TlGaTeSe in Ima2; SevenNet-l3i5 (machine-learned potential); heat of formation -0.48 eV/atom
HfTi3N2 in Pmn21; WC (remark: doubtful: it includes the strain energy of another functional's geometry); heat of formation -1.39 eV/atom
ilmenite-type ZnSnO3 in R-3; SevenNet-0 (machine-learned potential); heat of formation -1.55 eV/atom
NaGeNO in Pca21; GGA-PBEsol; heat of formation -1.09 eV/atom
SnSiGe2 in P3m1; GGA-PBE (remark: doubtful: it includes the strain energy of another functional's geometry); heat of formation 0.12 eV/atom
Zn2HfGeO6 in R3; GGA-PBEsol; heat of formation -2.18 eV/atom
Ta3Ge2Si4 in C2; MACE-MPA-0 (machine-learned potential); heat of formation -0.38 eV/atom
YInSi2O7 in C2; DFT-LDA; heat of formation -3.10 eV/atom
Li3Mg2 in C2/m; PBEsol+D3(BJ) (remark: doubtful: it includes the strain energy of another functional's geometry); heat of formation -0.03 eV/atom
wurtzite ZnTe in P63mc; GGA-PBE; heat of formation -0.46 eV/atom [observed: ZnTe (zincblende, F-43m): formation enthalpy = -120.5 kJ/mol (298 K)]
In4AsP3 in P-43m; MACE-MPA-0 (machine-learned potential); heat of formation -0.23 eV/atom
Rb4HCl3 in P4/mmm; GGA-PBE (remark: doubtful: it includes the strain energy of another functional's geometry); heat of formation -1.54 eV/atom
HfSn3Si2Ge2O16 in Pmm2; GGA-PBE; heat of formation -1.98 eV/atom
CuPt-type InGaP2; GGA-PBE; heat of formation -0.29 eV/atom
TiSnSi8C10 in R3m; GGA-PBEsol; heat of formation -0.04 eV/atom
TaNbP2 in Cm; GGA-PBE; heat of formation -1.00 eV/atom